Calculated properties

[PBEsol on HSE06 geometries] wurtzite GaN [P63mc], P on N's site next to interstitial F, charge 0, spin 1/2, about Cs symmetry, nucleus: Ga with 3 N at 1.94 Å and 1 P at 2.25 Å, 2.25 Å from the atom with the most spin, mean of 2 alike (remark: this charge is never the stable one; the isotropic part lacks core polarization): isotropic ⁶⁹Ga hyperfine coupling a = -8.50 MHz, axial ⁶⁹Ga hyperfine coupling b (A∥ = a + 2b) = 2.36 MHz
[PBEsol on HSE06 geometries] β-Ga2O3 [C2/m], F on O's site next to a vacancy of Ga, charge 0, spin 1, on the Ga site with 4 O at a mean 1.84 Å and the O site with 3 Ga at a mean 1.91 Å, about C1 symmetry, nucleus: Ga with 4 O at 1.83 to 1.86 Å, 6.23 Å from the atom with the most spin (remark: the isotropic part lacks core polarization): isotropic ⁶⁹Ga hyperfine coupling a = -23.9 MHz, axial ⁶⁹Ga hyperfine coupling b (A∥ = a + 2b) = 0.73 MHz
[PBEsol on HSE06 geometries] monoclinic indium gallium zinc oxide (InGaZnO4) [P2/m, No. 10], In vacancy defect, Ga and Zn ordered in rows, charge -2, spin 1/2, on the In site with 6 O at a mean 2.19 Å, about Cs symmetry, nucleus: Ga with 5 O at 1.87 to 2.19 Å, 3.7 Å from the atom with the most spin, mean of 2 alike (remark: the isotropic part lacks core polarization): isotropic ⁶⁹Ga hyperfine coupling a = -6.82 MHz, axial ⁶⁹Ga hyperfine coupling b (A∥ = a + 2b) = 0.23 MHz